At the rMS-RPBEl level, LaCu2BiO2Se2 in P4mm, tetragonal shows an atomic volume of 18 A^3/atom.
At the optB88-vdW level, CdGe4Te5 in I4/mmm, tetragonal (remark: doubtful: it includes the strain energy of another functional's geometry) shows an E_f of -0.2 eV atom⁻¹.
According to DFT-HSE06, TaVSi2As2 in P4mm, tetragonal has an atomic volume of 15 A^3/atom.
At the DFT-r2SCAN level, Sc8Li3Mg in Cm shows a mean separation ⟨d⟩ between magnesium and its 12 closest neighbors of 3.182 Å and a mean separation ⟨d⟩ between lithium and its 12 closest neighbors of 3.185 Å.
At the DFT-r2SCAN level, W8NbMo in P-1, triclinic (-1.5% biaxial strain in the (001) plane) (remark: doubtful) shows an electronic density of states near the Fermi level (within about 0.2 eV) of 0.420 states/eV per atom.
At the DFT-r2SCAN level, BaCdMgTe3 in Cmcm shows a m_h* (harmonic average over directions) of 0.608 m_e.
At the DFT-HSE06 level, TaSi in Pnma, orthorhombic shows an atomic volume of 15 A^3/atom.
According to DFT-HSE06, Ag3Pd in I4/mmm, tetragonal (on the lattice of Ag3Cu) has a lowest zone-center optical phonon frequency (negative if imaginary) of 120.4 cm⁻¹.
At the SevenNet-l3i5+D3(BJ) (machine-learned potential) level, HfRhBi in F-43m shows an E_f of -0.6 eV atom⁻¹.
According to DFT (LDA), RbNaI2O6 in Pm, monoclinic has an atomic volume of 16 A^3/atom.
At the DFT-r2SCAN level, LiNbO3-type ZnSnO3 in R3c, rhombohedral (+2.25% uniaxial strain along [0001]) shows a lowest zone-center optical phonon frequency (negative if imaginary) of 103.8 cm⁻¹, a mean clamped-ion dielectric constant of 4.351 and a direction-averaged n(0) of 2.086.
According to r2SCAN+rVV10, Ge4F4I3Br in Cm has a D_calc of 4.642 g cm⁻³, a ⟨d_NN⟩ of 2.160 Å, an a-axis length of 8.598 Å, a b-axis length of 8.017 Å, a lattice parameter c of 9.600 Å and a β (conventional cell) of 116.6 degrees.
At the GAM level, Ta3Mg in P4/mmm, tetragonal (on the lattice of Ta3In) shows a lowest zone-center optical phonon frequency (negative if imaginary) of 117.0 cm⁻¹.
According to SG4, NaRbBi2Te4 in C2, monoclinic has a m_h* (harmonic average over directions) of 1.806 m_e.
According to DFT-PBEsol, CsRbCaH4 in I4mm has a lowest zone-center optical phonon frequency (negative if imaginary) of 53.91 cm⁻¹, a mean clamped-ion dielectric constant of 3.269, a direction-averaged n(0) of 1.808 and an optical birefringence (extraordinary minus ordinary) of -0.018.
At the optB88-vdW level, RbCl2 in I4/mmm (remark: without LO-TO splitting) shows a maximum zone-center phonon frequency (no LO-TO splitting) of 320 cm⁻¹.